Computed values

## wurtzite GaN (P63mc), Mn on Ga's site next to interstitial N, charge -1, spin 2, about Cs symmetry, nucleus: Ga with 5 N at 1.93 to 2.03 Å, 3.16 Å from the atom with the most spin
HSE06 results
quadrupole coupling eQVzz/h of ⁶⁹Ga: 27.2 MHz
field-gradient asymmetry η: 0.25
net spin on the atom (in its Voronoi cell): 0.010 electrons
net s spin on the atom (in its PAW sphere): 0.005 electrons
net p spin on the atom (in its PAW sphere): 0.008 electrons
net d spin on the atom (in its PAW sphere): -0.001 electrons

## gallium antimonide-I, Ca_Ga
HSE06 results
distance from the Ca atom to its nearest neighbour, Sb (charge 0): 2.92 Å
displacement of the Ca atom from the lattice site (charge 0): 1.08 Å
distance from the Ca atom to its nearest neighbour, Sb (charge -1): 2.93 Å
displacement of the Ca atom from the lattice site (charge -1): 2.24 Å

## amorphous indium gallium zinc oxide with an atomic ratio of In:Ga:Zn = 2:3:1, O atom (bonded to 1 In and 2 Ga; 3.85 Å from the defect) at an O vacancy (charge 0; the missing O was bonded to 2 In, 1 Ga and 1 Zn; nearest metals In at 1.9 Å, Ga at 2.2 Å, Zn at 2.4 Å, In at 2.8 Å and Ga at 3.5 Å)
HSE06 on r2SCAN geometries results
remark: such values missed their lab check; a learned potential made the glass
quadrupole coupling C_Q of ¹⁷O: 5.58 MHz

## adsorbed Zr monomer at a type-B step (triangular microfacet) on Hf(0001)
transition-state theory on r2SCAN+rVV10 with PBEsol's prefactor results
remark: this method missed its lab check on barriers; the slab's magnetism may be an artefact; only a scale, as the barrier is under 3 kT
rate per path of hopping on the terrace (25 °C): 1.6e+11 s⁻¹
rate per path of hopping on the terrace (100 °C): 2.5e+11 s⁻¹
rate per path of hopping on the terrace (250 °C): 4.1e+11 s⁻¹
rate per path of hopping on the terrace (400 °C): 5.5e+11 s⁻¹

## CHCOH(ads) → CHCO(ads) + H(ads) on RuAl(110) with mixed Al/Ru termination
harmonic transition-state theory on RPBE//rev-vdW-DF2 results
log10 of the forward rate constant in s⁻¹ (200 °C): 5.4
log10 of the forward rate constant in s⁻¹ (300 °C): 6.8
log10 of the forward rate constant in s⁻¹ (400 °C): 7.8
log10 of the backward rate constant in s⁻¹ (300 °C, per site at unit coverages): 3.2
log10 of the reaction probability per collision from the gas (300 °C): 0.0

## aqueous GeH₃-H + H2O reaction (Ge–H cleavage assisted by NH₃), direct mechanism with no adduct intermediate, 3 additional explicit waters, etchant concentration 1 mol/L
ωB97M-V/C-PCM//B3LYP-D4 results
remark: this method missed its lab check
Gibbs energy of the reactant complex relative to the separated reactants (25 °C): 36.8 kJ/mol
Gibbs energy of the transition state relative to the separated reactants (Ge-O forms, Ge-H breaks and H transfer, 25 °C): 153.0 kJ/mol
Gibbs energy of the product complex relative to the separated reactants (25 °C): 24.9 kJ/mol

## HF adsorbate on Al/Cu-terminated θ-phase CuAl₂(101)
detailed balance with unit sticking on RPBE//rev-vdW-DF2 results
remark: the same calculation in rev-vdW-DF2 missed its lab check on binding energies
log10 of the desorption rate constant in s⁻¹ (200 °C): 13.7
log10 of the desorption rate constant in s⁻¹ (300 °C): 13.7
log10 of the desorption rate constant in s⁻¹ (400 °C): 13.7

## CHCHCCHC adsorbed on the Ir(100) surface
rev-vdW-DF2 results
remark: this method missed its lab check
formation energy (against CH4(g) and H2(g)): 4.09 eV

## rhombohedral barium titanate (R3m), Er_Ba
DD-RSH-CAM results
remark: this method missed its lab check on levels
emission width at 300 K (hole capture at charge 0): 0.76 eV

## (2×1) phase of H-covered Ge(001), neutral Bi atom on Ge's site, 1.28 nm² supercell
rev-vdW-DF2//r2SCAN+rVV10 results
remark: r2SCAN+rVV10 missed its lab check; includes a rearrangement of the surface
segregation energy from the ninth atomic layer to the top atomic layer (negative if favourable): -0.16 eV

## hafnium carbide (Fm3̄m), Cd_C, chemical-potential range limited by precipitation of the pure elements or by vacancies forming spontaneously, without other compounds as competing phases
optB86b-vdW on r2SCAN geometries results
remark: not checked against measurements
solution energy (Hf-rich, Cd from bulk Cd): 4.44 eV
solution energy (C-rich, Cd from bulk Cd): 5.86 eV

## the reaction SiH2I2* → SiHI2* + H* on Si-terminated tetragonal MoSi2(112) precovered with 9.7 CO per nm², 1.24 nm² cell
RPBE//rev-vdW-DF2 results
remark: the layer has a lower arrangement that the search missed; the surface itself rearranges; counts from the reactant's rearranged layer; the top may be too high, as its layer is in a higher form than the reactant's; may include a further rebuilding of the surface; the clean surface was searched harder than the layer; it binds differently on the clean surface
energy of the transition state less that on the clean surface, both relative to the gas: 4.39 eV

## the aqueous cleavage of the Si-N bond of Si(OH)3-NHSiH3 (a cluster model of silicon nitride) by OH⁻, 4 further explicit waters, etchant at 1 mol/L, associative path
ωB97M-V/SMD//B3LYP-D4 results
remark: this method missed its lab check
electronic energy of the reactant complex relative to the separated reactants: -85.5 kJ/mol
electronic energy of the first transition state relative to the separated reactants (Si-O forms and H transfer): -34.3 kJ/mol
electronic energy of the first intermediate relative to the separated reactants (adduct): -73.6 kJ/mol
electronic energy of the second transition state relative to the separated reactants (H transfer): -34.3 kJ/mol
electronic energy of the second intermediate relative to the separated reactants (adduct): -49.5 kJ/mol
electronic energy of the third transition state relative to the separated reactants (Si-N breaks and H transfer): -44.3 kJ/mol

## hydroxyl-terminated alpha-Al₂O₃(0001) with 5.1 terminal and 5.1 bridging OH groups per square nanometer, surface O atom (bonded to 3 Al; accepting an H bond from O; 2.4 Å below the adsorbate-free surface's top heavy atom) beside intact adsorbed pyridine, θ = 0.73 nm⁻²
HSE06 ΔSCF on r2SCAN+rVV10 geometries results
remark: a bond of the surface opens
core-level O 1s binding energy (from the vacuum level of the adsorbate-free surface, calibrated to one measured line): 536.43 eV
core-level O 1s binding-energy shift (relative to the substrate's own line): -0.06 eV

## 4H-silicon carbide (P6₃mc), Cᵢ–Ga_Si complex, energetically preferred configuration in each charge state
r2SCAN results
remark: not checked against measurements
relaxation volume (charge -1, Fermi level at the valence band top): 15.2 Å³
relaxation volume (charge -1, Fermi level at the conduction band bottom): 14.8 Å³
slope of the formation energy with tensile biaxial strain in the (001) plane (charge -1, Fermi level at the valence band top): -394 meV/%
slope of the formation energy with tensile strain under uniaxial stress along [100] (charge -1, Fermi level at the valence band top, minimum over orientations): -262 meV/%
slope of the formation energy with tensile strain under uniaxial stress along [100] (charge -1, Fermi level at the valence band top, maximum over orientations): -105 meV/%

## amorphous indium-zinc oxide (1:3 In:Zn), O atom (bonded to 1 In and 3 Zn; 3.01 Å from the defect) at an O vacancy (charge +2; the missing O was bonded to 2 In and 1 Zn; nearest metals In at 2.4 Å, In at 2.4 Å, Zn at 2.7 Å, Zn at 3.0 Å and Zn at 3.4 Å)
LAK on r2SCAN geometries results
remark: such values missed their lab check; a learned potential made the glass
quadrupole coupling C_Q of ¹⁷O: 2.35 MHz

## alpha-tin monoxide (P4/nmm), Hᵢ–Hᵢ complex, charge +2, C1 symmetry, local vibrational mode: the highest of 6, mainly a stretch of O-H
r2SCAN results
remark: the structure may be metastable in r2SCAN
harmonic wavenumber: 3384 cm-1
harmonic wavenumber (D in place of H at both of the defect's H): 2465 cm-1
harmonic wavenumber (¹⁸O in place of ¹⁶O at an O 0.98 Å from the defect's H): 3373 cm-1

## H in place of one Ir atom 3.5 Å below the Si-terminated IrSi(011) surface, axes b < a < c, H sits at the side of the vacancy, whose formation is included
BEEF-vdW on rescaled rev-vdW-DF2 geometries results
remark: the same calculation in rev-vdW-DF2 missed its lab check on pure metals
substitution energy (H taken from gaseous ½ H2, Ir returned to solid Ir): 1.89 eV

## noncentrosymmetric orthorhombic Pca2₁ polymorph of ZrO₂, -1% biaxial strain relative to the polar phase's (101) plane, lowest-energy orientation for this phase
HSE06 on r2SCAN+rVV10 geometries results
remark: not checked against measurements
computed band gap: 5.52 eV

## initially clean Ge(100)-p(2×2) with buckled dimers after adsorption of 4.7 I atoms per nm², 1.28 nm² supercell
RPBE//r2SCAN+rVV10 results
remark: r2SCAN+rVV10 missed its lab check on level shifts
shift of the vacuum level from the unmodified surface (against the potential deep in the slab): 0.64 eV

## acetic acid adsorbed on bare diamond(100), with symmetric dimers (2×1), coverage 0.99 per nm², intact
r2SCAN+rVV10 results
remark: this method missed its lab check; a lower magnetic state wasn't used; at best metastable, as a reacted form is lower in r2SCAN+rVV10
adsorption energy (negative if bound): -2.03 eV

## reaction Ru(Me-amd)2(CO)2* → Ru(CH3NC(CH3)NCH2)(Me-amd)(CO)2* + H* on Ru(0001) precovered with 12.6 Si per nm², 1.59 nm² cell, Me-amd: N,N'-dimethylacetamidinate
optB88-vdW//rev-vdW-DF2 results
remark: the same calculation in rev-vdW-DF2 missed its lab check on clean surfaces' barriers; the surface itself rearranges; an adsorbed state may be short-lived; the layer has a lower arrangement that the search missed; the search may have missed a lower arrangement of the layer
activation barrier from the adsorbed reactant: 0.60 eV

## zinc blende Ge₀.₅Si₀.₅, Ag_Ge, ordered model, q = -1, without phonon-carrier scattering
r2SCAN + T-matrix and Boltzmann transport results
remark: this method missed its lab check on dopants that give free carriers; rough, as its electronic state depends on the k-points; the real, disordered material conducts heat much less well; sensitive to a small gap between the defect's levels
threshold defect concentration (lowering the lattice thermal conductivity at 300 K by 10%): 5.9e+17 cm⁻³
threshold defect concentration (lowering the lattice thermal conductivity at 300 K by 50%): 1.5e+19 cm⁻³

## amorphous Ta2O5, reaction Ta-O + H2S → Ta-SH + H-O of one molecule with one Ta-O bond, at one 2.01 Å bond picked for a low transition state, with the attacked Ta bonded to 5 O, and the leaving O to 3 Ta at angles of 100° and 141° to the bond
PBE0-D3(BJ) on r2SCAN+rVV10 geometries results
remark: barely checked against measurements; a learned potential made the glass; probably about 0.2 eV too low, to judge by coupled cluster on molecules; the search is unsure in glasses with a metal; the attacked bond doesn't fully break; the product is barely a minimum
transition-state energy (relative to the free gas and the empty glass): 0.68 eV
activation barrier (from the molecule's lowest state beside the bond): 0.78 eV

## interstitial H in amorphous In-Mg oxide (In:Mg = 5:1), mean over sites
HSE06 + transition-state theory with r2SCAN prefactors results
remark: a learned potential made the glass; not checked against measurements; in r2SCAN it would probably ionise first at some sites; leaves out hops that are too fast for the theory, which lowers the mean
log10 of the lowest-barrier hop's rate per second (charge -1, H moves among the metals, at 100 °C): 3.0
log10 of the lowest-barrier hop's rate per second (charge -1, H moves among the metals, at 250 °C): 5.7
log10 of the lowest-barrier hop's rate per second (charge -1, H moves among the metals, at 400 °C): 7.3

## amorphous indium gallium zinc oxide with an atomic ratio of In:Ga:Zn = 10:1:1, O atom (neighbours In at 2.01 Å (which has 5 O), In at 2.08 Å (6 O); 3.85 Å from the defect) at an O vacancy (charge +2; the missing O was bonded to 2 In and 1 Ga; nearest metals Ga at 1.3 Å, In at 2.4 Å, In at 2.5 Å, Zn at 2.9 Å and In at 3.3 Å)
r2SCAN results
remark: not checked against measurements; a learned potential made the glass; includes a lasting rearrangement of the glass; without the cell's charged background, about 0.2 eV higher per unit of positive charge; with the core hole its sign may differ
initial-state O 1s binding-energy shift (relative to its element's mean in the defect-free film): -0.86 eV
initial-state O 1s binding-energy shift (relative to the same atom without the defect): -0.74 eV

## attack of HF₂⁻ on SiF₃-OHf(OH)₃ (a cluster representing hafnium silicate) that breaks the Si–O bond in water, plus 3 explicit H2O, etchant conc. 1 M, proceeding associatively
ωB97M-V/C-PCM//B3LYP-D4 results
remark: this method missed its lab check; includes the metal's uptake of water; the metal may hold too few waters; forms with a further bridge, which can be much lower, were left out
Gibbs energy of the reactant complex relative to the separated reactants (25 °C): -66.2 kJ/mol
Gibbs energy of the first transition state relative to the separated reactants (Si-F forms, 25 °C): -68.0 kJ/mol
Gibbs energy of the first intermediate relative to the separated reactants (adduct, 25 °C): -95.5 kJ/mol
Gibbs energy of the second transition state relative to the separated reactants (Si-F forms and H transfer, 25 °C): -58.8 kJ/mol
Gibbs energy of the second intermediate relative to the separated reactants (adduct, 25 °C): -90.0 kJ/mol
Gibbs energy of the third transition state relative to the separated reactants (2 H transfers, 25 °C): -64.3 kJ/mol

## Si–Si scission by aqueous NH₄⁺/HF₂⁻ in SiF₃-SiH₃ (Si cluster model), 3 extra explicit H2O, [preassociated etchant] = 1 M, associative mechanism
LC-ωPBE-D3(BJ)/SMD//B3LYP-D4 results
remark: this method missed its lab check; the change with temperature is unreliable
log10 of the Eyring rate per bond in s⁻¹ (80 °C, 1 mol/L of preassociated etchant): 1.0

## otherwise clean AlN(10-10), reaction Mg(C5H5)2(g) + NH2* → NH(MgC5H5)* + C5H6(g) (exchange with a surface group; the two bonds swap partners) at a surface Al atom, a neighbouring N bears H, 1.23 nm² cell
ωB97M-V//r2SCAN+rVV10 results
remark: not checked against measurements
reaction energy (from the separated reactants to the separated products): 0.67 eV
reaction energy (from the separated reactants to the adsorbed products, before desorption): -0.68 eV
desorption energy of the gaseous product: 1.35 eV

## gas-phase dissociative electron attachment e⁻ + Y(OH)(OEt)2 → Y(OEt)2⁻ + OH
ωB97M-V//ωB97X-D3(BJ) results
remark: not checked against measurements
thermochemical threshold energy at 0 K: 4.52 eV

## Au(111)/w-Ga₀.₆₇Sc₀.₃₃N(0001)/Au(111) capacitor in short circuit, 8 cation layers thick, ordered alloy with minority cations in zigzag chains, fcc Au strained to match the film, abrupt interfaces, single domain
RPBE on r2SCAN+rVV10 geometries results
remark: the same calculation in r2SCAN+rVV10 missed its lab check; includes any change in the interface's bonding
change in the electron barrier on polarization switching (pointing away from the electrode minus toward it): 0.52 eV

## amorphous indium gallium zinc oxide with an atomic ratio of In:Ga:Zn = 1:1:4, Zn atom (with a share of the trapped electrons; neighbours O at 2.03, 2.06 and 2.06 Å; nearest metal Zn at 2.45 Å; 2.31 Å from the defect) at interstitial H (charge -1; as a hydroxyl; nearest metals Zn at 2.3 Å, Zn at 2.5 Å, Zn at 2.5 Å, Zn at 2.6 Å and Zn at 2.9 Å)
HSE06 ΔSCF on r2SCAN geometries results
remark: not checked against measurements; a learned potential made the glass; metals trap two of the electrons, and in HSE06 such forms are almost never as stable as charge +1; includes a lasting rearrangement of the glass; without the cell's charged background, about 0.2 eV higher per unit of positive charge
core-level Zn 2p binding-energy shift (relative to its element's mean in the defect-free film): 0.24 eV